Simulation summary

We ran SevenNet-0 (machine-learned potential) on TaHfCr2C2N2 (C2/m, #12) (remark: without LO-TO splitting) and found that its highest zone-center phonon frequency is 590 cm⁻¹.

We ran r²SCAN on ScNa2H5 (P4/mmm, #123) and found that its hole mass (harmonic mean over directions) is 0.905 m_e.

We ran HSE06 on Na3GaI4 (I4/mmm) (+3% uniaxial strain along [110]) and found that its volume is 35 Å³ per atom.

When HoSH (P-6m2, #187) is calculated with PET-OMat-S (machine-learned potential), the formation energy is -1.6 eV per atom.

We ran r²SCAN on Al3N2As (I-4m2, #119) (+1.5% equibiaxial strain in (001), other strain components zero) (remark: without LO-TO splitting) and found that its highest zone-center phonon frequency is 621 cm⁻¹.

We ran r2SCAN+rVV10 on MnGeTe4 (C2/m) and found that its density is 6.639 g/cm³, its mean distance to the nearest neighbour is 2.732 Å, its lattice constant a is 13.45 Å, its lattice constant b is 3.960 Å, its lattice constant c is 6.977 Å and its β of the conventional cell is 120.8 °.

When Pt3V2 (Cmcm, #63) is calculated with r²SCAN, the density of states within about 0.2 eV of the Fermi level is 0.979 states/eV per atom, the shear modulus (Hill average) is 96.67 GPa, the Young's modulus (Hill average) is 257.5 GPa, the Poisson's ratio (Hill average) is 0.332, the longitudinal speed of sound in a polycrystal is 4.907 km/s and the transverse speed of sound in a polycrystal is 2.462 km/s.

We ran BLYP on Hg3CdS4 (P-43m, #215) and found that its shear modulus (Hill average) is 15.60 GPa, its Young's modulus (Hill average) is 41.65 GPa, its elastic constant C11 is 53.55 GPa, its elastic constant C12 is 36.37 GPa, its elastic constant C44 is 23.24 GPa and its Poisson's ratio (Hill average) is 0.335.

When VNbNa2S4 (P-6m2, #187) is calculated with SevenNet-0 (machine-learned potential), the bulk modulus is 59 GPa.

We ran MS-B86bl on Cr3W3C2N4 (P3m1, #156) and found that its density of states within about 0.4 eV of the Fermi level is 0.530 states/eV per atom, its spin polarisation near the Fermi level is 35.73 % and its largest spin moment on one atom is 2.862 μB.

We ran HSE12s on dicobalt germanide (Co2Ge) (Pnma, #62) (FM state) and found that its density of states within about 0.4 eV of the Fermi level is 0.240 states/eV per atom, its spin polarisation near the Fermi level is -3.60 % and its largest spin moment on one atom is 1.960 μB.

When Cu2SrBaSi2 (P-6m2, #187) (constrained to the BaSrAu2Si2 lattice) is calculated with r²SCAN, the density of states within about 0.4 eV of the Fermi level is 0.672 states/eV per atom.

We ran SevenNet-0 (machine-learned potential) on MnBaSb (P4/nmm, #129) (remark: not the ground state) and found that its formation energy is -0.4 eV per atom.

When GaScN2 (P3m1, #156) (at a pressure of 3 GPa) is calculated with PBEsol (remark: without LO-TO splitting), the highest zone-center phonon frequency is 628 cm⁻¹.

When Zr2AlAgO6 (Pmm2, #25) is calculated with PBEsol (remark: doubtful), the hole mass (harmonic mean over directions) is 3.015 m_e.

We ran PBEsol on In8P3Sb5 (Cm) (Cm order with 29% unlike pairs) and found that its volume is 31 Å³ per atom.

We ran WC on Zn4Pb3Te7 (Cm, #8) and found that its calculated smallest direct gap is 1.095 eV.

When sulfur (S) (R-3m, #166) (at a pressure of 1.5 GPa) is calculated with rev-vdW-DF2, the density of states within about 0.2 eV of the Fermi level is 0.314 states/eV per atom and the mean Fermi velocity is 8.509 10⁵ m/s.

When Ni7Ge3Si (P-6m2, #187) is calculated with PBEsol, the lattice constant a is 3.900 Å, the lattice constant c is 9.817 Å, the density is 8.433 g/cm³ and the mean distance to the nearest neighbour is 2.332 Å.

When AlInCu2S2Se2 (P1, #1) (at a pressure of 6 GPa) is calculated with SCAN0, the calculated smallest direct gap is 2.953 eV.

We ran r²SCAN on TiNiSi-type CoMnSi (+2% uniaxial deformation along [010]) and found that its longest distance from Si to its first shell of neighbours is 2.583 Å and its mean transverse strain is -0.592 %.

We ran vdW-DF3-opt1 on Al2In2ScN5 (R3m, #160) and found that its calculated smallest direct gap is 0.814 eV.

We ran PET-MAD-S 1.6 (machine-learned potential) on AgCuBa2Sb2 (P-6m2, #187) (+2% uniaxial deformation along [11-20]) and found that its volume is 31 Å³ per atom.

When HgAsSb (P3m1, #156) (-1% equibiaxial strain in (0001)) is calculated with mBEEF, the mean in-plane stress, positive in tension is -0.872 GPa.